At the r2SCAN+rVV10 level, RbNaZrCl$_{6}$ in P$\bar{3}$1c, no. 163 shows a basal-plane hole effective mass of 26 mₑ and a hole mass parallel to the c-axis of 24 mₑ.
At the r2SCAN+rVV10 level, C$_{12}$H$_{24}$Si$_{3}$ in Fdd2, no. 43 shows a hole mass parallel to the c-axis of 8.0 mₑ, a m$_{h}$* (∥ b) of 8.9 mₑ and an a-axis hole effective mass of 16 mₑ.
At the r2SCAN+rVV10 level, Ba$_{3}$Al$_{2}$Bi$_{4}$ in C2/c, no. 15 shows a hole effective mass at 27° from the normal to the ab plane of 0.097 mₑ, a hole effective mass along [10$\bar{1}$] of 0.86 mₑ and a m$_{h}$* (∥ b) of 1.0 mₑ.
At the r2SCAN+rVV10 level, TmMgInBr$_{6}$ in P$\bar{3}$1c, no. 163 shows a basal-plane hole effective mass of 1.0 mₑ and a hole mass parallel to the c-axis of 0.54 mₑ.
According to DFT-r2SCAN, NaMgF$_{3}$ (sodium magnesium fluoride) in Cmcm, no. 63 has a hole mass parallel to the c-axis of 2.4 mₑ, an a-axis hole effective mass of 8.2 mₑ and a m$_{h}$* (∥ b) of 17 mₑ.
At the DFT-r2SCAN level, Cd$_{4}$GeS$_{6}$ (cadmium thiogermanate) in Cc, no. 9 shows a hole effective mass at 8 degrees from the crystallographic a direction of 0.81 mₑ, a m$_{h}$* (∥ b) of 1.3 mₑ and a hole effective mass at 8° from the normal to the ab plane of 3.1 mₑ.
At the DFT-r2SCAN level, BiAlTeO$_{6}$ in P312, no. 149 shows a basal-plane hole effective mass of 0.86 mₑ and a hole mass parallel to the c-axis of 0.47 mₑ.
According to r2SCAN+rVV10, C$_{12}$H$_{9}$ClN$_{4}$OS in P$\bar{1}$, no. 2 has a hole effective mass along [1$\bar{1}$0] of 30 mₑ.
According to DFT-r2SCAN, AgCuSe (copper silver selenide) in Cm, no. 8 has a m$_{h}$* (∥ b) of 0.34 mₑ, a hole mass 11° off [101] of 2.3 mₑ and a hole mass 23° off [10$\bar{1}$] of 3.0 mₑ.
At the DFT-r2SCAN level, Cs$_{2}$CO$_{3}$ (caesium carbonate) in P2$_{1}$/c, no. 14 shows a hole mass 7° off [10$\bar{1}$] of 14 mₑ.
According to r2SCAN+rVV10, SbH (antimony monohydride) in C2/m, no. 12 has an a-axis hole effective mass of 0.26 mₑ and a m$_{h}$* (∥ b) of 0.26 mₑ.
According to r2SCAN+rVV10, KAuSe in Cmcm, no. 63 has a hole mass parallel to the c-axis of 0.52 mₑ, an a-axis hole effective mass of 0.98 mₑ and a m$_{h}$* (∥ b) of 2.7 mₑ.
At the r2SCAN+rVV10 level, LaMg$_{3}$As$_{3}$ in P6$_{3}$/mmc, no. 194 shows a basal-plane hole effective mass of 1.1 mₑ and a hole mass parallel to the c-axis of 2.0 mₑ.
According to DFT-r2SCAN, Be$_{2}$Sn$_{2}$As$_{3}$P in C2, no. 5 has a hole effective mass at 13° from the normal to the ab plane of 0.23 mₑ, a m$_{h}$* (∥ b) of 0.33 mₑ and a hole effective mass at 13 degrees from the crystallographic a direction of 0.67 mₑ.
At the r2SCAN+rVV10 level, BaZnMnTe3 in Cmcm shows an a-axis hole effective mass of 0.34 mₑ and a m$_{h}$* (∥ b) of 1.9 mₑ.
At the r2SCAN+rVV10 level, Zn$_{4}$(P$_{2}$S$_{6}$)$_{3}$ in C2/m, no. 12 shows a m$_{h}$* (∥ b) of 0.69 mₑ, a hole effective mass at 27° from the normal to the ab plane of 3.0 mₑ and a hole effective mass at 27 degrees from the crystallographic a direction of 7.7 mₑ.
At the r2SCAN+rVV10 level, Mg$_{3}$SnTe$_{4}$ in I$\bar{4}$2m, no. 121 shows a basal-plane hole effective mass of 0.53 mₑ and a hole mass parallel to the c-axis of 4.7 mₑ.
At the r2SCAN+rVV10 level, orthorhombic InLaTe3Zn in Cmcm shows an a-axis hole effective mass of 0.34 mₑ, a m$_{h}$* (∥ b) of 0.40 mₑ and a hole mass parallel to the c-axis of 0.85 mₑ.
At the r2SCAN+U level, marinite Li$_{2}$Co(SO$_{4}$)$_{2}$ shows a m$_{h}$* (∥ b) of 4.3 mₑ, a hole effective mass at 8° from the c axis of 5.4 mₑ and a hole effective mass m$_{h}$* at 8° from the (100) normal of 7.9 mₑ.
At the DFT-r2SCAN level, HoAgS$_{2}$ in P4$_{3}$2$_{1}$2, no. 96 shows a basal-plane hole effective mass of 0.89 mₑ and a hole mass parallel to the c-axis of 6.0 mₑ.
At the r2SCAN+rVV10 level, TlHgBr$_{2}$F in P2$_{1}$/m, no. 11 shows a hole effective mass at 5° from the c axis of 1.5 mₑ, a m$_{h}$* (∥ b) of 2.3 mₑ and a hole effective mass m$_{h}$* at 5° from the (100) normal of 4.7 mₑ.
At the r2SCAN+rVV10 level, NaZn2AlTe4 in I-42m shows a basal-plane hole effective mass of 0.80 mₑ and a hole mass parallel to the c-axis of 0.67 mₑ.
According to r2SCAN+rVV10, SrPb$_{2}$P$_{2}$ in R$\bar{3}$m, no. 166 has a basal-plane hole effective mass of 0.35 mₑ and a hole mass parallel to the c-axis of 0.21 mₑ.
At the r2SCAN+rVV10 level, C$_{13}$H$_{11}$NO$_{3}$S in P$\bar{1}$, no. 2 shows a hole effective mass at 11° from the b axis of 3.2 mₑ, a hole effective mass at 4 degrees from the crystallographic a direction of 8.3 mₑ and a hole effective mass at 3° from the normal to the ab plane of 37 mₑ.